DFT results

1. the aqueous cleavage of the In-Sb bond of In(OH)2(H2O)-SbH2 (a cluster model of InSb) by H3PO4, 3 further explicit waters, etchant at 1 mol/L, a path on which the metal first binds the new group: ωB97M-V/C-PCM//B3LYP-D4 (remark: this method missed its lab check; includes the metal's uptake of water; the metal may hold too few waters) relative Gibbs energy of the post-reaction complex (25 °C, separated reactants as zero) 24.4 kJ/mol
2. aqueous cleavage of the Si-N bond of SiCl(OH)2-NHSiH3 (a cluster model of nitride with leftover Cl) by water (helped by H3PO4), extra explicit waters: 3, etchant: 1 M, mechanism: associative: r2SCAN-D4/SMD//B3LYP-D4 (remark: this method missed its lab check) relative Gibbs energy of the post-reaction complex (25 °C, separated reactants as zero) -33.5 kJ/mol